Within transition-state theory on r2SCAN+rVV10, the reaction [C2H5S2]* + HfCl4 → Cl* + [C2H5S2]HfCl3 at a full inhibitor layer of 1,2-ethanedithiol (bound by ethanedithiol + OH* → C2H5S2* + H2O; 3.3 per nm²) on amorphous HfO2 with 6.7 OH per nm² (1.19 nm² cell, gas at 10 Pa) (remark: not checked against measurements; an unconfirmed saddle; one patch of a glass that a learned potential made; with estimated vibrations) is found to have an Arrhenius E$_a$ of the reaction from the adsorbed state at 250 °C of 0.58 eV, a log10 of the first-order pre-exponential factor for reaction of the adsorbed species in s⁻¹ at 250 °C of 13.1, a log10 of the first-order rate constant for reaction of the adsorbed species, in s⁻¹, at 250 °C of 7.5, a log10 of the reverse rate constant in s⁻¹ at 250 °C of 6.8 and a log10 of the probability of reaction per gas-surface collision at 250 °C of -0.2.